{"formula": "La2O2Se", "sg": "P-3m1", "case": "V on La's site", "xc": "r²SCAN with HSE06 band edges", "(-1/-2) thermodynamic transition level above the valence band edge [eV]": 3.01, "(-1/-2) thermodynamic transition level below the conduction band edge [eV]": 0.37}
{"formula": "AlV3O9", "sg": "C2/c", "case": "V vacancy, site 8f at 0.12 0.1 0.18", "xc": "r²SCAN with HSE06 band edges", "remark": "further charges may be stable", "(-2/-3) thermodynamic transition level above the valence band edge [eV]": 3.63, "(-2/-3) thermodynamic transition level below the conduction band edge [eV]": 0.27}
{"formula": "ordered Hf0.5Zr0.5O2", "sg": "Pc, monoclinic", "case": "(Al_Hf–Sc_Hf) defect complex, an ordered alloy", "xc": "PBE0", "remark": "the host may rearrange around Al_Hf–Sc_Hf(+1); the host may rearrange around Al_Hf–Sc_Hf(0)", "(+1/0) thermodynamic transition level above the valence band edge [eV]": 1.01}
{"formula": "calcium ferrite-type magnesium aluminate", "sg": "Pnma, orthorhombic", "case": "Be_Al defect, site 4c at 0.09 0.25 0.9", "xc": "r²SCAN with HSE06 band edges", "remark": "further charges may be stable", "(0/-1) thermodynamic transition level above the valence band edge [eV]": 1.85, "(0/-1) thermodynamic transition level below the conduction band edge [eV]": 5.29}
{"formula": "h-yttrium indium oxide", "case": "H_i defect", "xc": "DD-RSH-CAM", "(+1/-1) thermodynamic transition level above the valence band edge [eV]": 4.32, "(+1/-1) thermodynamic transition level below the conduction band edge [eV]": 0.45}
{"formula": "ordered Cd0.5Zn0.5Se", "sg": "Cm, monoclinic", "case": "Se_Cd defect, site 2a at 0 0 0", "xc": "HSE06", "remark": "further charges may be stable", "(+2/+1) thermodynamic transition level above the valence band edge [eV]": 0.08, "(+2/+1) thermodynamic transition level below the conduction band edge [eV]": 1.77, "(+1/0) thermodynamic transition level above the valence band edge [eV]": 0.45, "(+1/0) thermodynamic transition level below the conduction band edge [eV]": 1.40, "(0/-2) thermodynamic transition level above the valence band edge [eV]": 1.75, "(0/-2) thermodynamic transition level below the conduction band edge [eV]": 0.10}
{"formula": "Ge2TeSe", "sg": "Pm", "case": "interstitial H", "xc": "r²SCAN+rVV10 with HSE06 band edges", "(0/-1) thermodynamic transition level above the valence band edge [eV]": 0.00, "(0/-1) thermodynamic transition level below the conduction band edge [eV]": 0.20}
{"formula": "Ba2Ca(BO3)2", "sg": "C2/m, monoclinic", "case": "V_Ba defect", "xc": "HSE06", "remark": "further charges may be stable", "(-1/-2) thermodynamic transition level above the valence band edge [eV]": 0.94, "(-1/-2) thermodynamic transition level below the conduction band edge [eV]": 4.96}